With rev-vdW-DF2, we obtain for the reaction Rh(MeCp)* → Rh(cyclo[C(CH2)CHCHCHCH])* + H* on Rh(100) (remark: the barrier may be too low, as DFT didn't follow the whole path) a d(C–H) at the transition state for the bond being cleaved of 1.50 Å, a modulus of the imaginary harmonic frequency of the transition structure on a rigid slab of 931 cm⁻¹, a net QTAIM charge on the adsorbate in the transition state of -0.17 e and a zero-point energy contribution to the forward activation barrier of -0.14 eV.